{"formula": "intermetallic TiFeNi2", "sg": "I4/mmm, #139", "case": "in the unit cell of TiFePt2", "xc": "r2SCAN", "remark": "doubtful", "bulk modulus [GPa]": 64}